Computed values

At the TASK on r2SCAN+rVV10 geometries level, a shorted FeCAP made of (001)-oriented Pca21 Hf$_{0.5}$Zr$_{0.5}$O$_{2}$ and W(110) electrodes (8 cation planes thick, ordered alloy, bcc W strained to fit the film, abrupt single-domain model, polarization counted from cubic fluorite, with 1/2 N added for each outermost cation at its top interface, at the top electrode) (remark: the same calculation in r2SCAN+rVV10 missed its lab check; includes any change in the interface's bonding) shows a Φ$_{n}$(P away from electrode) − Φ$_{n}$(P toward electrode) of -0.21 eV. At the HSE level, O interstitial defect in the vicinity of the orthorhombic Hf$_{0.5}$Zr$_{0.5}$O$_{2}$(100)/a-SiO$_{2}$ interface (1.0 Å deep in the amorphous SiO$_{2}$ measured from interface #2, number of bonds: 1 to O for charge +2 e, 1 to Hf and 1 to Si for charge -2 e) (remark: one site in one model; includes a wider rearrangement of the stack; the defect moves or rebonds away from this site; its depth differs with its charge; this method missed its lab check) shows a U_eff (q = +1) of 0.32 eV, a U_eff (q = 0) of -0.21 eV and a U_eff (q = -1) of -1.09 eV.